## anticotunnite lithium oxide, P = 16 GPa
LAK results
hole effective mass mh* harmonically averaged over directions: 1.551 m_0

## SnZn3S2Se2 (space group Cmm2)
HLE17 results
hole effective mass mh* harmonically averaged over directions: 0.907 m_0